First-principles data

Calculations on a Cl_Se center in trigonal Cd2SeTe (No. 156) (1 of 9 replaced) with r²SCAN (remark: doubtful) yield a substitutional energy of 0.54 eV.

Calculations on an In_Ga center in tetragonal zinc aluminum gallium selenide (ZnAlGaSe4) (No. 82) (1 of 5 replaced) with LDA (remark: doubtful: it includes the strain energy of another functional's geometry) yield a substitutional energy of 0.23 eV.

With vdW-DF2, we obtain for a Lu_Ba center in tetragonal BaO2 (1 of 8 replaced) (remark: doubtful: it includes the strain energy of another functional's geometry) a substitutional energy of -1.19 eV.

With r²SCAN, we obtain for a Si_In center (next to 1 As and 3 Sb) in triclinic In2AlGaSb3As (No. 1) (1 of 8 replaced) (remark: doubtful) a substitutional energy of 1.41 eV.

Calculations on a Bi_Se center (site 3 of 4) in orthorhombic tantalum niobium tungsten selenide (TaNbW2Se8) (No. 25) (1 of 16 replaced) with PBE (remark: doubtful: it includes the strain energy of another functional's geometry) yield a substitutional energy of 1.91 eV.

With LDA, we obtain for a N_O center (site 1 of 6) in monoclinic gallium aluminum oxide (GaAl3O6) (No. 8) (1 of 18 replaced) (remark: doubtful: it includes the strain energy of another functional's geometry) a substitutional energy of 5.03 eV.

Calculations on a Mn_Sc center in tetragonal scandium indium nitride (Sc4InN5) (No. 87) (1 of 12 replaced) with PBE yield a substitutional energy of 4.21 eV.

With PBEsol, we obtain for a Se_P center (site 4 of 5) in triclinic In6P5As (No. 1) (1 of 10 replaced) (remark: doubtful: it includes the strain energy of another functional's geometry) a substitutional energy of 0.01 eV.

With MACE-MPA-0 (machine-learned potential), we obtain for Mo substituting for Re in hcp Re (P63/mmc) (1 in 36) a substitutional energy of 0.45 eV.

Calculations on a Sn_Al center (next to 8 Al, 3 Mo and 1 Ti) in monoclinic TiMoAl6 intermetallic (No. 12) (1 of 18 replaced) with MS2 (remark: doubtful: it includes the strain energy of another functional's geometry) yield a substitutional energy of 0.93 eV.

With MACE-MPA-0 (machine-learned potential), we obtain for an As_Te center (10-fold site) in triclinic potassium telluride (K5Te3) (No. 2) (1 of 12 replaced) a substitutional energy of 2.50 eV.

Calculations on a Ge_As center (next to 1 Al and 3 Ga) in monoclinic gallium aluminum arsenide (Ga2AlAs3) (No. 8) (-1% (001) epitaxial strain, dopant fraction 1/15) with PBE (remark: doubtful: it includes the strain energy of another functional's geometry) yield a substitutional energy of 1.32 eV.

Calculations on an As_S center (next to 3 Cr) in trigonal WCrS2Se2 (No. 156) (1 of 8 replaced) with LDA (remark: doubtful: it includes the strain energy of another functional's geometry) yield a substitutional energy of 1.63 eV.

With r²SCAN, we obtain for Ag substituting for Mg (16-fold site) in Mg16ScAl12 (I-43m) (1 in 16) (remark: doubtful) a substitutional energy of 0.14 eV.

With PBE, we obtain for P substituting for O (site 8 of 8) in Hf3ZrO8 (P1) (1 in 16) (remark: doubtful) a substitutional energy of 7.82 eV.

With optB88-vdW, we obtain for a Sb_Pd center in cubic Li2CdPd intermetallic (No. 225) (1 of 8 replaced) (remark: doubtful: it includes the strain energy of another functional's geometry) a substitutional energy of 0.05 eV.

With MACE-MPA-0 (machine-learned potential), we obtain for a S_O center (site 4 of 4) in orthorhombic Ba2LaCu3O7 (1 of 14 replaced) a substitutional energy of 2.66 eV.

With PBEsol, we obtain for a Si_Al center in orthorhombic Ga3AlAsP2Sb (No. 39) (1 of 4 replaced) (remark: doubtful) a substitutional energy of 1.53 eV.

With r2SCAN+rVV10, we obtain for Ag substituting for Li in LiMg2Ga (Fm-3m) (1 in 8) (remark: doubtful: it includes the strain energy of another functional's geometry) a substitutional energy of 0.29 eV.

With BLYP+D3, we obtain for Te substituting for S in Cd4Se3S (P-43m) (1 in 4) (remark: doubtful: it includes the strain energy of another functional's geometry) a substitutional energy of 0.90 eV.

Calculations on Se substituting for S in cinnabar (HgS) (P3221) (1 in 12) with PBE+D3 (remark: doubtful: it includes the strain energy of another functional's geometry) yield a substitutional energy of 0.10 eV.

With PBEsol, we obtain for a Ni_Ru center in tetragonal TaRuCoAl intermetallic (No. 99) (1 of 8 replaced) a substitutional energy of 0.66 eV.

With r²SCAN, we obtain for a Pd_Cu center in orthorhombic IrCoCu2Al4 intermetallic (No. 35) (1 of 8 replaced) (remark: doubtful: it includes the strain energy of another functional's geometry) a substitutional energy of -1.03 eV.

With PET-OMAD-S+D3(BJ) (machine-learned potential), we obtain for a N_C center (site 4 of 4) in rhombohedral SnSi5C6 (No. 146) (1 of 12 replaced) a substitutional energy of -1.02 eV.